According to r2SCAN+U, with HSE06's ε∞, cubic MgMo2O4 in Fd-3m has a maximum piezoelectric voltage constant g33 of 0.0 mV m/N, a max. k_t² of 0.0 %, a largest squared coupling factor of the thickness-shear mode of 0.1 % and a (e31,f²/ε)_max of 0.1 GPa.